Simulation summary

orthorhombic HfZrO₂Se₂ (space group Pmm2) (pressure: 10 GPa) was studied in WC, where its calculated VBM–CBM gap equals 0.57 eV.

Within DFT (PBEsol), triclinic Ba₁₀N₄SeS₃ (space group P1) is found to have a polycrystalline transverse sound velocity of 1.623 km s⁻¹ and a Debye temperature from elastic constants of 175.0 K.

Within DFT (r2SCAN), orthorhombic BaEuAg₂Cu₂Ge₄ (space group C222) (+2% axial strain along [001] at fixed cross-section) (remark: doubtful) is found to have a DOS within ~0.2 eV of E_F of 0.543 states/eV per atom.

Within PET-OMat-S (machine-learned potential), orthorhombic YRu₂GaC (space group Cmcm) is found to have a volume per atom of 15.9 Å3/atom.

Within DFT (PBEsol), rhombohedral CrTi₂HfN₄ (space group R3m) (pressure: 2 GPa) is found to have a net spin moment of 0.25 μB/atom.

Within rev-vdW-DF2, monoclinic Ru₄CoIr₇ (space group C2) is found to have a DOS within ~0.4 eV of E_F of 0.981 states/eV per atom.

Within HSE03, cubic AuAg (space group Pm-3m) is found to have a calculated VBM–CBM gap of 0.00 eV.

cubic Ba₂FePbO₆ (space group Fm-3m) (pressure: 6 GPa) was studied in TM (remark: not the ground state), where its DOS within ~0.2 eV of E_F equals 0.121 states/eV per atom, its electron spin polarization in an energy window around E_F equals -25.55 % and its largest atomic spin magnetic moment equals 2.784 μB.